Simulation summary

| crystal | symmetry | theory | ΔE_f [eV atom⁻¹] | experimental value |
|---|---|---|---|---|
| Re2RuRh2 | R3m, no. 160 | DFT-r2SCAN | -0.10 | - |
| CsYMnSe3 | Cmcm | DFT-r2SCAN | -1.70 | - |
| LiSbS2 | C2/c, no. 15 | rev-vdW-DF2 | -0.74 | - |
| NiPt(CN)4 | Cmmm | DFT-r2SCAN | 0.23 | - |
| CsC | Pnma, no. 62 | r2SCAN+rVV10 | 0.16 | - |
| calcium carbonate | R32, no. 155 | DFT-HSE06 | -2.33 | CaCO3 (calcite, R-3c): formation enthalpy -1206.9 kJ/mol, or -2.5017 eV/atom |
| Na4Hg3Sn | R-3m, no. 166 | DFT-r2SCAN | -0.26 | - |
| BaTiWO6 | P312 | DFT-r2SCAN | -2.99 | - |